Calculated properties

crystal	method	a [angstrom]	volumetric mass density [g/cm3]	mean nearest-neighbour (NN) spacing [angstrom]	shortest center-to-vertex distance in the C coordination polyhedron [angstrom]	longest C bond length in the first coordination shell [angstrom]	expt.
zinc blende SiC	DFT (PBEsol)	4.356	3.222	1.886	1.886	1.886	a = 4.36 Å (3C, 300 K), density 3.17 g/cm³ (zincblende, 300 K)